Simulation summary

* GeH$_{3}$Br [No. 36]: r2SCAN+D4 computed VBM–CBM gap 4.54 eV
* zircon-type LuCrO$_{4}$: r2SCAN+U magnetic moment per atom 0.17 μB/atom